Simulation summary

Formula	Symmetry	System	Functional	Remark	Result
α-quartz GeO2	P3221	Bi substituting for Ge, 11.1% Bi	WC	-	net magnetic moment of the simulation cell (spin only) 1 Bohr magnetons; largest single-site spin moment (m_max) 0.213 Bohr magnetons
SnPb2S3	Immm	(100) surface, 8.3 Å film	PW91	-	EA 3.42 eV
monoclinic ordered Cs1.5K0.5PbO3	Pm, monoclinic	-	SevenNet-0 (machine-learned potential)	doubtful: the cell and its end members may not have kept one structure	mixing energy relative to Cs2PbO3 and K2PbO3 in the Cmcm structure 2.666 meV/atom
rhombohedral ordered Sr0.5Ca0.5Br2(11-20) surface	R-3m, rhombohedral	slab thickness = 5.2 Å	RPBE	-	EA 2.14 eV
Sc2In3Al2N7	R3m	-	PBEsol	-	ΔHf -0.83 eV/atom
orthorhombic FeSeS	Pmn21, orthorhombic	-	PBEsol	-	transverse wave speed cT in a polycrystalline solid 4.279 km s⁻¹; Debye temperature ΘD from the average sound velocity 577.2 K
rhombohedral Al4C3	R-3m	As substituting for C (5-fold site), under +1.5% of biaxial strain in the (0001) plane, 1 in 12	PBEsol	-	a-axis length 3.389 Å; c 25.61 Å; average bond length at the dopant site (5 nearest neighbors) 2.326 Å; volume change per atom 2.748 %
monoclinic Mn2YO4	C2/c, monoclinic	Fe_Mn center (site 1 of 2), 25% Fe substitution	vdW-DF-cx	not the ground state	net magnetic moment of the simulation cell (spin only) 17 Bohr magnetons; largest single-site spin moment (m_max) 4.548 Bohr magnetons